## RhAsS (P213, No. 198)
DFT-PBEsol results
theoretical band gap: 1.2 eV
measured: RhAsS (phase not stated): band gap = 1.2 eV

## Mn2AuC (P63/mmc), neutral C vacancy, 32-atom cell, from the pure elements
DFT-HSE06 results
remark: doubtful: it includes the strain energy of another functional's geometry
formation energy: -0.8 eV

## InGa2TeSe2 (P3m1, No. 156), neutral vacant gallium site (next to 1 In and 3 Se), 48-atom cell, chemical potentials of the pure elements
MACE-MPA-0+D3(BJ) (machine-learned potential) results
formation energy: 1.7 eV

## IrNi3Se8, atomically thin sheet
BLYP results
density of states within about 0.4 eV of the Fermi level: 0.517 states/eV per atom

## Cs3Rb2I5 (C2/m)
DFT-r2SCAN results
electron effective mass: 0.35 electron masses

## FePd5, thin (010)-oriented layer, ~11 Å thick, outermost Pd replaced by Pt
DFT-PBEsol results
mean distance to the nearest neighbour: 2.645 Å
height between the outermost atoms: 9.416 Å
distance from a replaced site to the nearest atom of the rest of the film: 2.607 Å

## FeCo2Pt5Ni2 (P4/mmm, No. 123), (110) slab, 3.8 Å thin film
DFT-r2SCAN results
magnetic moment: 1.2 μB per atom

## ZnPbTi4N2 (P-6m2, No. 187), neutral vacant titanium site (site 1 of 2), 32-atom cell, chemical potentials of the pure elements
PET-MAD-S 1.6 (machine-learned potential) results
remark: doubtful: it includes the strain energy of another functional's geometry
formation energy: 3.3 eV